Computed values

Within GAM, SrSc2In3 in P4/mmm is found to have a mean density of states in a window of roughly ±0.2 eV centred on EF of 0.701 states/eV per atom. The (110) surface plane of cubic EuHg in Pm-3m (d_slab = 10.7 Å) was studied in HSE06 hybrid DFT (remark: doubtful), where its mean density of states in a window of roughly ±0.2 eV centred on EF equals 0.636 states/eV per atom. Within DFT-LDA, CaRhIrSn2 in P4/nmm is found to have a mean density of states in a window of roughly ±0.2 eV centred on EF of 0.525 states/eV per atom. Within DFT (PBEsol), the (10-10) surface plane of rhombohedral SrNiSi2 in R-3m (d_slab = 6.7 Å) (remark: doubtful) is found to have a mean density of states in a window of roughly ±0.2 eV centred on EF of 0.546 states/eV per atom. Ti2MoAu in P4/mmm was studied in HSE06 hybrid DFT, where its mean density of states in a window of roughly ±0.2 eV centred on EF equals 0.622 states/eV per atom and its avg. Fermi velocity vF equals 3.971 10⁵ m/s. Within r2SCAN meta-GGA, the (010) surface plane of orthorhombic HfTiBi in Pnma (d_slab = 7.6 Å) is found to have a mean density of states in a window of roughly ±0.2 eV centred on EF of 1.143 states/eV per atom. The (110) surface of Pd7Al3 in C2/m (11.6 Å film) was studied in HSE06 hybrid DFT, where its mean density of states in a window of roughly ±0.2 eV centred on EF equals 0.248 states/eV per atom. The (11-20) surface plane of trigonal Cu2Al3 in P-3m1 (d_slab = 6.1 Å) was studied in r²SCAN+D4 (remark: doubtful), where its mean density of states in a window of roughly ±0.2 eV centred on EF equals 0.237 states/eV per atom.